Computed values

protonolysis intermediate (SiCl(CH<sub>3</sub>)<sub>3</sub> + PH<sub>3</sub> → CH<sub>3</sub>Si(CH<sub>3</sub>)<sub>2</sub>PH<sub>2</sub> + HCl, gas phase), 2S + 1 = 1, sole reacting bonds: old H-P, new Si-P
functional: ωB97M-V//ωB97X-D3(BJ)
remark: not checked against measurements
ΔH_298 with respect to the isolated reactants: 128.5 kJ mol⁻¹

glassy Zn<sub>2</sub>SiO<sub>4</sub>, reaction Si-O + H2 → Si-H + H-O of one molecule with one Si-O bond, for one 1.6 Å Si–O bond chosen for a low-energy transition state, attacked Si bonded to 4 O, leaving O bonded to 1 Si and 1 Zn with a bond angle of 109°
functional: PBE0-D3(BJ) on r2SCAN+rVV10 geometries
remark: the same calculation in r2SCAN+rVV10 missed its lab check on reaction energies; a learned potential made the glass; other bonds change too; the search is unsure in glasses with a metal; reducing the cations instead may be far more favourable
Δ<sub>r</sub>E relative to the infinitely separated molecule and glass, negative if exoergic: 0.39 eV

Si on Mo's site in a stack of monoclinic HfO2(010) between Mo(110) electrodes, outermost electrode layer at interface 1, site coordinated by 10 Mo + 1 O, 9.4×10¹³ cm⁻²
functional: r2SCAN
remark: one site in one model; only its sign was checked against measurements
ΔΦ<sub>e</sub>, positive for increasing effective work function: 0.02 eV

the reaction Ir(CH2CHCH2)* → Ir* + CH2CHCH2* on Si-terminated IrSi(011) (axes b < a < c) precovered with 15.3 Si per nm², 1.57 nm² cell
functional: optB88-vdW//rev-vdW-DF2
remark: the same calculation in rev-vdW-DF2 missed its lab check on clean surfaces' barriers; the surface itself rearranges; the layer is metastable; the clean surface was searched harder than the layer; no saddle was found on the path
change in peak energy of the proposed reaction pathway from the clean surface, both referenced to the gas phase: -2.83 eV